Computed values

aqueous [Cu(NO<sub>3</sub>)(OH)(H<sub>2</sub>O)<sub>3</sub>] complex, square pyramidal, doublet, ligand bound by 1 O; ligand, in any protonation state: nitrate / ωB97M-V/SMD//B3LYP-D4 with no outer waters / Cu-O(ligand) bond order (Wiberg): 0.18 / Cu–OH Wiberg bond index: 0.35 / WBI_min(Cu–OH2): 0.07 / WBI_max(Cu–OH₂): 0.15
aqueous [Cu(H<sub>3</sub>SiO<sub>4</sub>)(H<sub>2</sub>O)] complex, linear, singlet, ligand bound by 1 O, protonated at O ×3; ligand, in any protonation state: silicate / ωB97M-V/SMD//B3LYP-D4 with no outer waters / Cu-O(ligand) bond order (Wiberg): 0.28 / WBI(Cu–OH₂): 0.20